Computed values

monoclinic Al12P6BiSb4As [Cm] | MACE-MPA-0 (machine-learned potential) | min. optical phonon freq. at Γ (imag. as negative): 64.34 1/cm
rutile tin(IV) oxide | LDA | min. optical phonon freq. at Γ (imag. as negative): 57.96 1/cm
trigonal Hg2STe [P3m1] | GGA-PBEsol | min. optical phonon freq. at Γ (imag. as negative): 16.08 1/cm
TiS2 [P-3m1], +1.2% biaxial strain in the (0001) plane | r2SCAN+rVV10 | min. optical phonon freq. at Γ (imag. as negative): 140.7 1/cm
L10 MnGa | GGA-PBEsol | min. optical phonon freq. at Γ (imag. as negative): 195.4 1/cm
orthorhombic Zr2TaNbN4 [Pmm2] | SevenNet-0 (machine-learned potential) | min. optical phonon freq. at Γ (imag. as negative): 59.76 1/cm
ZrN [P63/mmc], -0.5% biaxial strain in the (11-20) plane | LDA | min. optical phonon freq. at Γ (imag. as negative): 187.1 1/cm
tetragonal NbCoAl2 [I-4m2] | PET-OMat-S (machine-learned potential) | min. optical phonon freq. at Γ (imag. as negative): 134.3 1/cm
tetragonal LuNi2Si2 [I4/mmm] | GGA-PBEsol | min. optical phonon freq. at Γ (imag. as negative): 139.5 1/cm
rhombohedral MoTaSi2 [R-3m] | PET-MAD-S 1.6 (machine-learned potential) | min. optical phonon freq. at Γ (imag. as negative): 70.83 1/cm
orthorhombic Pt10Tl2AsP [Pmmm] | PET-OMAD-S (machine-learned potential) | min. optical phonon freq. at Γ (imag. as negative): 52.65 1/cm
1T-hafnium(IV) sulfide, +1.12% shear strain between [1-100] and [11-20] | PET-OMAD-S+D3(BJ) (machine-learned potential) | min. optical phonon freq. at Γ (imag. as negative): 153.8 1/cm
trigonal SbAlPAs [P3m1] | MACE-MPA-0 (machine-learned potential) (remark: doubtful: it relaxed to a cell whose proportions differ from the given one's by over 8%) | min. optical phonon freq. at Γ (imag. as negative): 42.06 1/cm
tetragonal RbLiPb2Cl6 [P4/mmm] | PET-MAD-S 1.6 (machine-learned potential) | min. optical phonon freq. at Γ (imag. as negative): -165.1 1/cm
orthorhombic PbSrHf2O6 [Amm2] | MACE-MPA-0 (machine-learned potential) | min. optical phonon freq. at Γ (imag. as negative): -29.10 1/cm
PbSe [Cmcm] | rev-vdW-DF2 | min. optical phonon freq. at Γ (imag. as negative): 29.97 1/cm